DFT results

TiN(100) (bare) vs. a-Si3N4 (NH2: 4.3 nm⁻², NH: 4.3 nm⁻²), initial uptake of (1-ethyl-1,4-cyclohexadiene)(ethylbenzene)ruthenium after the inhibitor acetic acid (100 Pa; a layer with a one-molecule gap in each cell wherever it stays), precursor at 10 Pa; transition-state theory on rev-vdW-DF2//r2SCAN+rVV10 (no better than guessing on published processes) (remark: this method missed its lab check on sticking probabilities; first steps on ideal surfaces, not a film's selectivity; one patch of a glass that a learned potential made; the slab has a lower form; this approach missed its lab check on selectivity; uptake on Si3N4 is rough; uptake on TiN(100) is rough); log10 of the uptake rate on TiN(100) over that on Si3N4 at 150 °C: -13.4; log10 of the uptake rate on TiN(100) over that on Si3N4 at 250 °C: -12.1; log10 of the uptake rate on TiN(100) over that on Si3N4 at 350 °C: -11.2